Formula	Symmetry	System	Method	Remark	ΔE_sub [eV]
half-Heusler CoSbZr	-	S_Sb defect, substitution level 1/8	PBE	doubtful: it includes the strain energy of another functional's geometry	0.8
SnMoSe4	P-6m2	I substituting for Se (next to 3 Mo), 1 in 16	PBE+D3(BJ)	-	0.5
rhombohedral ordered CoSi0.25Ge0.75	R3	Sb_Si defect, substitution level 1/4	r2SCAN+SOC	doubtful: it includes the strain energy of another functional's geometry	2.0
monoclinic ordered Li0.5Na0.5AgO	C2/c	Co_Li defect, substitution level 1/4	RPBE	doubtful: it includes the strain energy of another functional's geometry	2.9
monoclinic NbSbTe4	P2/m	Re_Nb defect, substitution level 1/4	PBE	doubtful: it includes the strain energy of another functional's geometry	2.1
Ga4SnO8	C2/m	Pb substituting for Ga (4-fold site), 1 in 8	PET-MAD-S 1.6 (machine-learned potential)	-	4.2
cubic Nb6AlAs (niobium aluminum arsenide)	Pm-3	P_As defect, substitution level 1/4	SevenNet-0 (machine-learned potential)	-	-0.3
trigonal ordered Sn0.25Si0.75	P-3m1	P_Si defect (next to 4 Si), substitution level 1/24	PBE	doubtful: it includes the strain energy of another functional's geometry	0.3
rhombohedral ordered Mg0.4Zn0.6S	R3m	Sb_Mg defect (site 2 of 2), substitution level 1/8	AM05	doubtful: it includes the strain energy of another functional's geometry	4.5
rhombohedral GeSb2Se4	R3m	Bi_Se defect (next to 3 Ge), substitution level 1/16	PET-OMat-S (machine-learned potential)	doubtful: it includes the strain energy of another functional's geometry	1.1
Ga4P2AsSb	R3m	Si substituting for As, 1 in 4	MACE-MPA-0 (machine-learned potential)	-	0.9
orthorhombic BaThBr6 (barium thorium bromide)	Pmma	Sc_Th defect, substitution level 1/4	rVV10	-	3.4
trigonal S2Se2SnW	P3m1	Mo_W defect, substitution level 1/4	optB88-vdW	doubtful: it includes the strain energy of another functional's geometry	-0.4
triclinic Ge4Si7Sn	P1	Sb_Ge defect (site 1 of 4), substitution level 1/8	PET-MAD-S 1.6 (machine-learned potential)	-	0.7
Cs4SnS4	P-43m	N substituting for S, 1 in 16	MACE-MPA-0+D3(BJ) (machine-learned potential)	-	4.2
C5Si	P3m1	N substituting for C (site 5 of 5), under +0.75% of biaxial strain in the (0001) plane ({111} on the underlying cubic axes), 1 in 45	PBE+D3(BJ)	doubtful: it includes the strain energy of another functional's geometry	2.3
In2AlP3	P3m1	Te substituting for P (next to 4 In), 1 in 12	LDA	doubtful: it includes the strain energy of another functional's geometry	1.1
TaNb3O8	Cmmm	N substituting for O (site 2 of 3), 1 in 16	PBE	-	2.5
hexagonal ordered W0.5Mo0.5S2	P-6m2	Ta_W defect, substitution level 1/4	vdW-DF-C09	doubtful: it includes the strain energy of another functional's geometry	-0.7
Cd6SSe5	R3	Sb substituting for Cd (site 1 of 4), 1 in 12	MACE-MPA-0 (machine-learned potential)	-	1.9
trigonal GaAl2As3 (gallium aluminum arsenide)	P3m1	In_Ga defect (site 2 of 2), substitution level 1/8	r2SCAN	doubtful: it includes the strain energy of another functional's geometry	0.3
rhombohedral ordered Ge0.25Si0.75	R3m	Al_Ge defect, substitution level 1/7	SCAN	doubtful: it includes the strain energy of another functional's geometry	0.9
tetragonal CaAgCoAs2 (calcium silver cobalt arsenide)	I-4m2	Pd_Co defect, substitution level 1/6	SevenNet-l3i5 (machine-learned potential)	-	-1.4
C14 Al2Hf	-	Ta_Hf defect, substitution level 1/12	PBEsol	doubtful: it includes the strain energy of another functional's geometry	0.8
trigonal CaZrO3 (calcium zirconium oxide)	P3m1	Lu_Zr defect, at a (0001) biaxial strain of +2% (ordered structure's axes), site fraction 1/6	LDA	-	2.3
trigonal Ti3Mo3Al2C4 (titanium molybdenum aluminum carbide)	P3m1	W_Mo defect (site 3 of 3), substitution level 1/12	PBE	-	0.2
h-BaO3Ti	-	Fe_Ti defect (site 2 of 2), substitution level 1/6	r2SCAN	-	6.6
In3As2Sb	P1	Si substituting for In (site 6 of 6), 1 in 12	PET-MAD-S 1.6 (machine-learned potential)	-	1.0
orthorhombic ordered W0.25Mo0.75Se2	Pmm2	Nb_Mo defect (site 1 of 3), substitution level 1/6	LDA	doubtful: it includes the strain energy of another functional's geometry	-0.4
Ga2AlAs2Sb	P3m1	Se substituting for As (next to 3 Al and 1 Ga), 1 in 8	PET-OMat-S (machine-learned potential)	-	0.0
SiSn	P3m1	Bi substituting for Sn (next to 4 Sn), 1 in 12	SCAN	doubtful: it includes the strain energy of another functional's geometry	0.6
TiAl2	I41/amd	Zn substituting for Al (next to 6 Al and 6 Ti), 1 in 16	SevenNet-l3i5 (machine-learned potential)	-	0.2